| Formula | System | Theory | Remark | Result |
|---|---|---|---|---|
| breaking of the gallium–oxygen bond by HCl in water in the Ga(OH)2(H2O)–OIn(OH)2(H2O) cluster model of indium, gallium, zinc or tin oxide (for example IGZO or ITO) | explicit solvation by 3 extra waters, 1 molar etchant in preassociated form, bond from metal to entering group formed first | ωB97M-V/SMD//B3LYP-D4 | this method missed its lab check; the change with temperature is unreliable; rough, as its top isn't a saddle; the metal has fewer neighbors than in many solids, so may react far more easily than its film; the metal may hold too few waters; ωB97M-V's barriers on metals are below measured ones; forms with a further bridge, which can be much lower, were left out | Gibbs energy of activation at 80 °C taken as the largest increase from the reactants or any preceding minimum 33.7 kJ mol⁻¹; decadic logarithm of the Eyring–Polanyi rate per bond in s⁻¹ at 80 °C with the pre-formed etchant complex at 1 mol dm⁻³ 7.9 |
| Hf–O bond cleavage in Hf(OH)3-OHf(OH)3 (a cluster model of HfO2) by Cl⁻ in aqueous solution | 1 M etchant, 3 more waters treated explicitly, bond from the metal to the incoming group forms first | ωB97M-V/SMD//B3LYP-D4 | this method missed its lab check; the change with temperature is unreliable; the metal has fewer neighbors than in many solids, so may react far more easily than its film; the metal may hold too few waters; ωB97M-V's barriers on metals are below measured ones; forms with a further bridge, which can be much lower, were left out | Gibbs energy of activation at 80 °C taken as the largest increase from the reactants or any preceding minimum 65.3 kJ mol⁻¹; log10(k_Eyring/s⁻¹) per bond at 80 °C with 1 mol/L etchant 3.2 |
| the aqueous cleavage of the B-N bond of B(OH)2-NHBH2 (a cluster model of boron nitride) by water (helped by H3PO4) | 3 further explicit waters, etchant at 1 mol/L, associative path | ωB97M-V/SMD//B3LYP-D4 | this method missed its lab check; the change with temperature is unreliable | Gibbs energy of activation at 80 °C taken as the largest increase from the reactants or any preceding minimum 95.9 kJ mol⁻¹; log10(k_Eyring/s⁻¹) per bond at 80 °C with 1 mol/L etchant -1.3; Gibbs energy of activation at 160 °C taken as the largest increase from the reactants or any preceding minimum 111.4 kJ mol⁻¹; log10(k_Eyring/s⁻¹) per bond at 160 °C with 1 mol/L etchant -0.5 |
| aqueous hydrolysis of the silicon–nitrogen bond by H2O in silicon nitride modeled as the Si(NH2)F2-N(SiH3)2 cluster | associative pathway in pure water, 3 extra explicit H2O | ωB97M-V/SMD//B3LYP-D4 | this method missed its lab check; the change with temperature is unreliable; probably overstates the barrier, as another protonated group would leave first; ωB97M-V's Si-N barriers are far below those from measured etch rates | Gibbs energy of activation at 80 °C taken as the largest increase from the reactants or any preceding minimum 53.6 kJ mol⁻¹; per-bond log10 TST rate (rate in s⁻¹) in water alone at T = 80 °C 4.9; Gibbs energy of activation at 160 °C taken as the largest increase from the reactants or any preceding minimum 58.0 kJ mol⁻¹; per-bond log10 TST rate (rate in s⁻¹) in water alone at T = 160 °C 6.0 |
| cleavage of the Si–Ge bond by HF in water for the Si(SiH3)2(OH)-GeH3 cluster model of SiGe | extra explicit waters: 3, etchant: 1 M, mechanism: associative | ωB97M-V/SMD//B3LYP-D4 | this method missed its lab check; the change with temperature is unreliable; ωB97M-V's barriers for Ge and SiGe are far above those from measured etch rates | Gibbs energy of activation at 80 °C taken as the largest increase from the reactants or any preceding minimum 83.1 kJ mol⁻¹; log10(k_Eyring/s⁻¹) per bond at 80 °C with 1 mol/L etchant 0.6 |
| hydrolysis of the Si-Si bond in SiH2(OH)-Si(OH)3 (a cluster model of silicon) in aqueous solution | associative pathway in pure water, 3 extra explicit H2O | ωB97M-V/SMD//B3LYP-D4 | this method missed its lab check; the change with temperature is unreliable | Gibbs energy of activation at 80 °C taken as the largest increase from the reactants or any preceding minimum 119.4 kJ mol⁻¹; per-bond log10 TST rate (rate in s⁻¹) in water alone at T = 80 °C -4.8; Gibbs energy of activation at 160 °C taken as the largest increase from the reactants or any preceding minimum 134.7 kJ mol⁻¹; per-bond log10 TST rate (rate in s⁻¹) in water alone at T = 160 °C -3.3 |
| cleavage of the Ge–Si bond by HF in water for the Ge(GeH3)(SiH3)(OH)-SiH3 cluster model of SiGe | direct reaction in 1 M etchant without forming an adduct, 3 extra explicit solvent waters | ωB97M-V/SMD//B3LYP-D4 | this method missed its lab check; the change with temperature is unreliable; ωB97M-V's barriers for Ge and SiGe are far above those from measured etch rates | Gibbs energy of activation at 80 °C taken as the largest increase from the reactants or any preceding minimum 164.0 kJ mol⁻¹; log10(k_Eyring/s⁻¹) per bond at 80 °C with 1 mol/L etchant -11.4 |
| aqueous cleavage of the Si-N bond of Si(NH2)2F-NHSiH3 (a cluster model of silicon nitride) by water (helped by acetic acid) | extra explicit waters: 3, etchant: 1 M, mechanism: associative | ωB97M-V/SMD//B3LYP-D4 | this method missed its lab check; the change with temperature is unreliable; probably overstates the barrier, as another protonated group would leave first; ωB97M-V's Si-N barriers are far below those from measured etch rates | Gibbs free energy barrier at 80 °C (largest rise from the reactants or any preceding minimum, including off-path minima) 36.5 kJ mol⁻¹; log10(k_Eyring/s⁻¹) per bond at 80 °C with 1 mol/L etchant 7.5 |
| Ge–Si bond oxidation by peracetic acid in water (Ge(GeH3)(SiH3)(OH)–SiH3 cluster model of SiGe) | multistep oxidation in 1 M etchant with 3 extra explicit solvent waters | ωB97M-V/SMD//B3LYP-D4 | this method missed its lab check; the change with temperature is unreliable; ωB97M-V's barriers for Ge and SiGe are far above those from measured etch rates | Gibbs energy of activation at 80 °C taken as the largest increase from the reactants or any preceding minimum 95.5 kJ mol⁻¹; log10(k_Eyring/s⁻¹) per bond at 80 °C with 1 mol/L etchant -1.3 |
| Si-Si bond cleavage in SiH2(OH)-SiH2OH (a cluster model of silicon) by HF2⁻ in aqueous solution | extra explicit waters: 3, etchant: 1 M, mechanism: associative | ωB97M-V/SMD//B3LYP-D4 | this method missed its lab check; the change with temperature is unreliable | Gibbs energy of activation at 80 °C taken as the largest increase from the reactants or any preceding minimum 78.5 kJ mol⁻¹; log10(k_Eyring/s⁻¹) per bond at 80 °C with 1 mol/L etchant 1.3 |
| the aqueous oxidation of the Ge-Si bond of Ge(SiH3)2(OH)-SiH3 (a cluster model of SiGe) by peracetic acid | 3 further explicit waters, etchant at 1 mol/L, multistep oxidation | ωB97M-V/SMD//B3LYP-D4 | this method missed its lab check; the change with temperature is unreliable; the vibrations don't confirm a saddle; ωB97M-V's barriers for Ge and SiGe are far above those from measured etch rates | Gibbs energy of activation at 80 °C taken as the largest increase from the reactants or any preceding minimum 83.7 kJ mol⁻¹; log10(k_Eyring/s⁻¹) per bond at 80 °C with 1 mol/L etchant 0.5 |
| H2O2-mediated Si–Si oxidation in water at the SiH2-Si edge unit of a Si(100) cluster model (ten-atom Si cage, dangling bonds saturated with hydrogen) | multistep oxidation in 1 M etchant with 3 extra explicit solvent waters | ωB97M-V/SMD//B3LYP-D4 | this method missed its lab check; the change with temperature is unreliable; a lower path may exist | Gibbs energy of activation at 80 °C taken as the largest increase from the reactants or any preceding minimum 139.7 kJ mol⁻¹; log10(k_Eyring/s⁻¹) per bond at 80 °C with 1 mol/L etchant -7.8 |